Computed values

KScTe2 [R-3m], element: Sc by r²SCAN, with a core hole → mean Sc 2p3/2 core-level binding energy from core-hole calculations 399.99 eV, ΔE_B of Sc 2p3/2 (max − min over sites) 0.00 eV